DFT results

| Crystal | Symmetry | System | Functional | Result |
|---|---|---|---|---|
| SiO2 | P1 | -3.6% biaxial (001) strain at constant perpendicular cell length | Vashishta (force field) | energy relative to the unstrained cell 8.641 meV/atom; mean in-plane stress, positive in tension -2.427 GPa |
| AuTe2I | Pmma | +1.5% shear deformation between [010] and [100] | DFT-PBE | energy relative to the unstrained cell 0.062 meV/atom; shear stress 0.045 GPa |
| BiNaSSe | I41md | -1.5% (110) biaxial strain | PET-OMAD-S+D3(BJ) (machine-learned potential) | energy relative to the unstrained cell 2.893 meV/atom; mean in-plane stress, positive in tension -1.380 GPa |
| AlIn2As2Sb | Imm2 | uniaxially strained by +1.2% along [001] | DFT (LDA) | energy relative to the unstrained cell 0.565 meV/atom; uniaxial stress, positive in tension 0.623 GPa |
| Cu2Zn | I4/mmm | +1% (001) biaxial strain | PET-MAD-S 1.6 (machine-learned potential) | energy relative to the unstrained cell 0.439 meV/atom; mean in-plane stress, positive in tension 0.625 GPa |
| Al5PAs3Sb | Imm2 | +2.4% biaxial strain in the (001) plane | PET-OMat-S (machine-learned potential) | energy relative to the unstrained cell 8.404 meV/atom; mean in-plane stress, positive in tension 2.267 GPa |
| Ba2SrCaTi4O12 | I4/mmm | -3% biaxial strain in the (110) plane | rigid-ion Morse (force field) | energy relative to the unstrained cell 25.91 meV/atom; mean in-plane stress, positive in tension -11.79 GPa |
| VTi4CN4 | Immm | +1.6% (001) biaxial strain | MACE-MPA-0 (machine-learned potential) | energy relative to the unstrained cell 8.427 meV/atom; mean in-plane stress, positive in tension 8.729 GPa |
| AlInO3 | Cm | -0.8% (010) biaxial strain | PET-OMAD-S (machine-learned potential) | energy relative to the unstrained cell 1.488 meV/atom; mean in-plane stress, positive in tension -2.712 GPa |
| Mn4Ir3RhSi4 | Pm | -2.4% uniaxial strain along [010], other dimensions held | PET-OMat-S (machine-learned potential) | energy relative to the unstrained cell 6.976 meV/atom; uniaxial stress, positive in tension -6.626 GPa |
| Al4Ga4NP7 | Cm | +2.4% shear deformation between [001] and [010] | PET-OMAD-S (machine-learned potential) | energy relative to the unstrained cell 1.561 meV/atom; shear stress 1.115 GPa |
| Th2S3-type Ti2O3 | - | +3% (001) biaxial strain | DFT-PBE | energy relative to the unstrained cell 21.91 meV/atom; mean in-plane stress, positive in tension 12.36 GPa |